First-principles data

formula  space group  theory  remark  total-energy difference E − E_Pa3̄ [meV atom⁻¹]
fluorite-type SiO₂  -  GGA-PBEsol  -  711.1
tetragonal CO₂  P4₂/mnm, tetragonal  HISS  doubtful: it includes the strain energy of another functional's geometry  8.26